{"formula": "orthorhombic CrCoIr2", "sg": "Pmm2", "xc": "DFT (r2SCAN)", "mean Bader charge (Cr) [e]": 0.99, "mean Bader charge (Co) [e]": 0.39, "mean Bader charge (Ir) [e]": -0.69}